Task: estimate the r2SCAN result for ordered Mg0.5Cd0.5O (#59).
Answer: electron effective mass m* 0.25 m₀

Task: estimate the MACE-MPA-0 (machine-learned potential) result for scandium tin tantalum oxide (ScSn2TaO6) (#225).
Answer: atomic volume 13.6 Å^3/atom

Q: What does HSE06 give for lanthanum bismuth sulfide (La4BiS7) (#115) (at 3 GPa)?
A: The atomic volume is 23.0 Å^3/atom.

Q: What does AK13 give for Mg2Sn2PAs3 (#9)?
A: The direction-averaged hole mass m_h (harmonic mean) is 0.475 m₀.

Task: estimate the PBEsol result for perovskite-type NdRh3B.
Answer: calculated band-gap energy 0.00 eV

Task: estimate the PET-OMat-S (machine-learned potential) result for intermetallic MnPtRuSn (#216) (at 4 GPa).
Answer: atomic volume 15.6 Å^3/atom

Task: estimate the BEEF-vdW result for In2AlP2As (#139).
Answer: bulk modulus B_0 70 GPa

Task: estimate the HSE06+D3 result for mercury iodide (HgI) (#139) (at 2 GPa).
Answer: electron effective mass m* 0.18 m₀